First-principles data

formula & symmetry & system & functional & remark & isotropic hyperfine parameter a for ²⁷Al [MHz] & ²⁷Al anisotropic hyperfine constant b (A∥ = a + 2b) [MHz] \\
\hline
wurtzite AlN & P63mc & Be on Al's site next to Ca on Al's site, charge -1, spin 1/2, about C1 symmetry, nucleus: Al with 4 N at 1.88 to 1.90 Å, 4.35 Å from the atom with the most spin & DD-PBE0 on HSE06 geometries & the isotropic part lacks core polarization & 10.8 & 2.96 \\
theta-Al₂O₃ & - & Hf_Al–F_O, charge -1, spin 1/2, on the O site with 3 Al at a mean 1.83 Å and the Al site with 6 O at a mean 1.93 Å, about C1 symmetry, nucleus: Al with 5 O at 1.85 to 2.03 Å, 2.86 Å from the atom with the most spin & DD-PBE0 on HSE06 geometries & the isotropic part lacks core polarization & 257 & 14.5 \\
monoclinic HfO₂ & - & In_Hf–Al_Hf, charge -1, spin 1/2, about C1 symmetry, nucleus: Al with 6 O at 1.84 to 2.18 Å, part of the defect, 1.87 Å from the atom with the most spin & hybrid DFT (HSE06) & this charge is never the stable one; the isotropic part lacks core polarization & -15.0 & 0.91 \\